First-principles data

formula & space group & method & lowest zone-centre optic mode frequency (negative when imaginary) [1/cm] & directionally averaged lattice thermal conductivity κ_L at room temperature [W m⁻¹ K⁻¹] & isotopically pure lattice thermal conductivity κ_pure at room temperature, averaged over x, y and z [W m⁻¹ K⁻¹] \\
\hline
BaAu2GeSe4 & I222 & PET-MAD-S 1.6 (machine-learned potential) & 27.43 & 0.836 & 0.845 \\